Simulation summary

α-Bi$_2$O$_3$ in P2$_1$/c, no. 14, under an applied pressure of 5 GPa by r2SCAN (remark: without LO-TO splitting) → highest-frequency Γ mode without LO–TO splitting 551 cm⁻¹